{"compound": "cubic Cu2O (111)/tetragonal Ba2CaWO6 (101) stack", "method": "r²SCAN+rVV10 with HSE06 band edges", "valence band offset ΔEv (positive if lower in Ba2CaWO6) [eV]": 1.16, "conduction band offset ΔEc (positive if lower in Ba2CaWO6) [eV]": -1.13}
{"compound": "I4/mmm Ba2PbO4(001) on Fm-3m ZrO2(111)", "method": "r²SCAN+rVV10 with HSE06 band edges", "valence band offset ΔEv (positive if lower in ZrO2) [eV]": 0.281, "conduction band offset ΔEc (positive if lower in ZrO2) [eV]": -2.31}
{"compound": "I4/mcm KN3(100) on P3121 Te(10-10)", "method": "r²SCAN+rVV10 with HSE06 band edges", "valence band offset ΔEv (positive if lower in Te) [eV]": -1.67, "conduction band offset ΔEc (positive if lower in Te) [eV]": 3.44}
{"compound": "Pmc21 ScAlN2(110) [wurtzite (10-10)] on Pnma Ca3SiO(100)", "method": "r²SCAN+rVV10 with HSE06 band edges", "valence band offset ΔEv (positive if lower in Ca3SiO) [eV]": -3.10, "conduction band offset ΔEc (positive if lower in Ca3SiO) [eV]": 0.558}
{"compound": "P-3m1 HfSe2(0001) on C2/m In2Si2O7(110)", "method": "r²SCAN+rVV10 with HSE06 band edges", "valence band offset ΔEv (positive if lower in In2Si2O7) [eV]": 2.05, "conduction band offset ΔEc (positive if lower in In2Si2O7) [eV]": -1.73}
{"compound": "orthorhombic GdScO3 (100)/cubic LaN (100) stack", "method": "r²SCAN+rVV10 with HSE06 band edges", "remark": "4f levels left out", "valence band offset ΔEv (positive if lower in LaN) [eV]": -3.00, "conduction band offset ΔEc (positive if lower in LaN) [eV]": 2.64}
{"compound": "rhombohedral BaTiO3 (11-20)/tetragonal CaCrO4 (101) stack, lattice match 2", "method": "r²SCAN+rVV10 with HSE06 band edges", "valence band offset ΔEv (positive if lower in CaCrO4) [eV]": 1.86, "conduction band offset ΔEc (positive if lower in CaCrO4) [eV]": 1.97}
{"compound": "rhombohedral Ga7Te10 (01-12)/orthorhombic Ca2Al2O5 (010) stack", "method": "r²SCAN+rVV10 with HSE06 band edges", "valence band offset ΔEv (positive if lower in Ca2Al2O5) [eV]": 2.53, "conduction band offset ΔEc (positive if lower in Ca2Al2O5) [eV]": -1.27}